Crystal & Space group & Case & Functional & Remark & Result \\
\hline
hafnium silicate (HfSiO$_{4}$) & I4$_{1}$/amd & N replacing O paired with Si on the Hf site (NO–SiHf), in its lowest form at each charge & HSE06 & not checked against measurements & relaxation volume in charge state 0 -10.1 Å3 \\
adsorbate-free Ru(0001) & - & band of the rock of CH3 bonded to Si (mixed with the rock of CH3 bonded to Ru and Si; the lower in wavenumber of 2 such; one mode per cell) at the reacting site before the step SiMe3* → SiMe2* + Me* (earlier: SiMe3(NMe2) dissociates at its bond to NMe2), 1.0 nm² cell & r2SCAN+rVV10 & - & portion of the band attributable to the stated motion 50 % \\
vanadium aluminum carbide (V$_{2}$AlC) & P6$_{3}$/mmc & Mn hopping between interstitial positions & RPBE on r2SCAN geometries & not checked against measurements & barrier to migration parallel to the (001) plane 0.28 eV; upper bound on the migration barrier for three-dimensional diffusion 4.06 eV; dissolution energy of Mn at the rate-limiting saddle point (reference: bulk manganese) 3.49 eV \\
amorphous In-Ga-Zn-O (In:Ga:Zn = 5:1:6) & - & O atom (bonded to 3 In and 1 Zn; 3.00 Å from the defect) at an O vacancy with one H 2.5 Å away (charge -1; as H on metal; the missing O was bonded to 2 In and 2 Zn; the metals nearest to the vacant site are In at 1.6 Å, In at 1.9 Å, In at 2.5 Å, Zn at 2.5 Å and Zn at 2.8 Å) & LAK on r2SCAN geometries & such values missed their lab check; a learned potential made the glass; it may ionize in a larger cell; metals trap two of the electrons, and in HSE06 such forms are almost never as stable as charge +1; includes a lasting rearrangement of the glass; the sign means little, as η is near 1 & nuclear quadrupole coupling constant C_Q of ¹⁷O 2.40 MHz \\
Hf(N(CH3)2)2(NH2)Cp adsorbed on Hf/N-terminated HfN(100) & - & - & rev-vdW-DF2 & - & shortest Hf–N bond length between adsorbate and surface 2.37 Å; shortest Hf_ads–Hf_surf distance 3.23 Å; shortest N–Hf bond length between adsorbate and surface 2.25 Å; maximum Hf–N bond distance in the adsorbate 2.44 Å; maximum C–N bond distance in the adsorbate 1.48 Å; maximum Hf–C bond distance in the adsorbate 2.58 Å \\
H-terminated Ge(111) (one H per surface Ge atom) & - & etch step (*Ge)SiHF2 → *GeF + SiHF(g) (SiHF leaving), 1.25 nm² cell & r2SCAN+rVV10 & the saddle covers only part of the step; the saddle may be that of another motion & change in outward dipole moment per cell from the initial surface to the transition state -0.41 e Å; Hirshfeld charge of the reacting Ge in the TS 0.17 e; Hirshfeld charge of the reacting Si in the TS 0.15 e; Hirshfeld charge of the reacting F in the TS -0.14 e \\
boron nitride (BN) & F$\bar{4}$3m & cleavage along the (111) plane, cut between atomic planes 1.56 Å apart, with B outermost on one side and N on the other & r2SCAN & - & decohesion energy without relaxation at a separation of 0.15 Å beyond the equilibrium interplanar spacing 0.539 J m-2; decohesion energy without relaxation at a separation of 0.3 Å beyond the equilibrium interplanar spacing 1.729 J m-2; decohesion energy without relaxation at a separation of 0.45 Å beyond the equilibrium interplanar spacing 3.174 J m-2; decohesion energy without relaxation at a separation of 0.5 Å beyond the equilibrium interplanar spacing 3.674 J m-2; decohesion energy without relaxation at a separation of 0.6 Å beyond the equilibrium interplanar spacing 4.670 J m-2; decohesion energy without relaxation at a separation of 0.8 Å beyond the equilibrium interplanar spacing 6.570 J m-2 \\
titanium disilicide (TiSi$_{2}$) & P6$_{2}$22 & C40 structure, in shear on (0001) along [-12-10], other stresses relaxed & r2SCAN & past the first instability in r2SCAN & lowest zone-center optical phonon frequency at 27% shear strain (negative if imaginary) 2.93 THz \\
amorphous Ga-Zn-O with Ga:Zn = 2:1 & - & O atom (neighbours Ga at 1.84 Å (which has 4 O), Ga at 1.84 Å (4 O), Zn at 2.05 Å (4 O); 2.13 Å from the defect) at an O vacancy (charge +2; the missing O was bonded to 1 Ga and 2 Zn; nearest metals Ga at 1.9 Å, Zn at 2.9 Å, Ga at 2.9 Å, Zn at 3.0 Å and Zn at 3.1 Å), 1 eV broadening, energy scale calibrated to ZnO's measured peak & r2SCAN with a full core hole & not checked against measurements; a learned potential made the glass & O K-edge absorption intensity at the top of peak 1 of 4 (as a cross section) 1.11 Mb; σ$_{peak}$ (O K-edge, 2nd of 4 peaks) 1.06 Mb; absolute height of the 3rd of 4 oxygen K-edge absorption peaks 0.61 Mb; cross section at the 4th of 4 maxima in the O K-edge XANES 0.39 Mb \\
zirconium (Zr) & P6$_{3}$/mmc & B hopping between interstitial positions & RPBE on rescaled r2SCAN geometries & the same calculation in r2SCAN missed its lab check on diffusivities & migration energy E$_{m}$ within the (001) plane excluding ZPE 1.47 eV; energy barrier to diffusion parallel to the (001) plane with zero-point vibrational energy from r2SCAN 1.43 eV \\
alpha-AlF$_{3}$(11$\bar{2}$0) & - & ligand transfer F* + AlCl(CH3)2 → CH3* + AlFCl(CH3), which hands CH3 to a top Al atom (originally bonded to 5 F), 1.39 nm² cell & transition-state theory on ωB97M-V//r2SCAN+rVV10 & r2SCAN+rVV10 missed its lab check on barriers; a higher saddle may lie on the way; a lower path may exist; the products lie above the transition state & base-10 logarithm of the forward rate constant in s⁻¹ at 150 °C, with the adsorbed state as the initial state 8.5; base-10 logarithm of the forward rate constant in s⁻¹ at 250 °C, with the adsorbed state as the initial state 9.4; base-10 logarithm of the forward rate constant in s⁻¹ at 350 °C, with the adsorbed state as the initial state 10.0 \\
R-type (parallel) bilayer GaSe with the stacking sequence AbbA BccB & - & at -2% biaxial strain, sites lettered from the bottom, anions in capitals & LDA & not checked against measurements & interlayer separation measured between the facing planes of atoms 3.144 Å; ΔV (top vacuum − bottom vacuum) -29.0 mV; interlayer shear mode frequency in the rigid-layer approximation 13.2 cm^-1; rigid-layer breathing mode frequency 24.2 cm^-1; V$_{top}$ − V$_{bottom}$ (mean electrostatic potential at each layer's atoms) -30.0 mV \\